Task: estimate the r2SCAN meta-GGA result for Cd16OSe15 in I-43m (spin-paired calculation).
Answer: density 5.61 g/cm³ and cohesive energy 2.58 eV/atom